## LiHfSe$_{2}$ (lithium hafnium selenide) [P$\bar{3}$m1, no. 164]
r2SCAN+rVV10, for the best-conducting or the mean polarisation results
interband onset energy (interband ε₂ = 1, best-conducting or average polarisation): 0.73 eV
lowest plasmon energy (best-conducting or mean polarization): 1.75 eV

## ScPd$_{3}$Ag intermetallic [Cmmm, no. 65]
GGA-PBEsol results
resistivity of a square wire of width 8 nm at 300 K: 21.0 micro-ohm cm

## Li$_{3}$MoF$_{6}$ (lithium molybdenum fluoride) [R3, no. 146]
r2SCAN+U results
formation energy per atom: -3.02 eV per atom

## ErCoSi$_{2}$ (erbium cobalt silicide) [I4$_{1}$/amd, no. 141]
r2SCAN+rVV10 results
remark: 4f moments left out
net magnetization: 0.00 μB/atom

## KZnAs (potassium zinc arsenide) [P$\bar{6}$m2, no. 187]
HSE results
computed minimum vertical gap between the valence and conduction bands: 1.17 eV

## CdPb3 [Pm-3m]
GGA-PBEsol results
calculated density: 10.81 g cm⁻³
total DOS at the Fermi energy: 0.45 per eV per atom

## Rb2BiInBr6 [I4/m]
r2SCAN+rVV10, averaged at 300 K results
average effective mass of holes: 0.17 m0

## Y2Zr2Te5 [P-3m1], wavelength: 800, thickness: 10
PBE, for the best-conducting or the mean polarisation results
lowest plasmon energy (best-conducting or mean polarization): 16.01 eV

## CaCuAs (calcium copper arsenide) [P6$_{3}$/mmc, no. 194]
r²SCAN results
electron effective mass: 0.77 m0

## LiScCu$_{2}$Sb$_{2}$ (lithium scandium copper antimonide) [P$\bar{4}$m2, no. 115]
HSE results
formation energy per atom: -0.61 eV per atom

## niobium diboride (NbB$_{2}$) [R$\bar{3}$m, no. 166]
r²SCAN results
calculated density: 6.42 g cm⁻³
decomposition energy (negative if stable): 71 meV per atom
cohesive energy (E$_{coh}$): 6.95 eV per atom
total DOS at the Fermi energy: 0.11 per eV per atom
expt.: NbB2 (P6/mmm): cohesive energy 480.3 kcal/mol (derived from the formation enthalpy); NbB2 (hexagonal, P6/mmm): density 6.97 g/cm³

## Rb$_{4}$CdP$_{2}$ (rubidium cadmium phosphide) [R$\bar{3}$m, no. 166], temperature: 300
r2SCAN+rVV10 results
four-phonon contribution to the total scattering rate of heat-carrying phonons at 300 K (BTE, r2SCAN): 13 %
cutoff MFP giving half of the total lattice thermal conductivity at 300 K by the BTE with the r2SCAN meta-GGA: 15.6 nm

## LiVP [P4/nmm]
GGA-PBEsol results
formation energy per atom: -0.71 eV per atom

## LaRh$_{3}$Al$_{2}$ intermetallic [P6/mmm, no. 191]
GGA-PBEsol results
formation energy per atom: -0.86 eV per atom

## FeSi-type SbZr
r²SCAN results
V/N: 22.8 Å³ per atom

## PbSnI$_{4}$ (lead tin iodide) [P2$_{1}$/m, no. 11], temperature: 300, doping: 20
scattering in proportion to the density of states in r2SCAN results
S (n-type, 10²⁰ cm⁻³, 300 K, τ ∝ 1/DOS): -143 uV/K
thermoelectric power for 10²⁰ holes/cm³ at 300 K in the DOS scattering model: 122 uV/K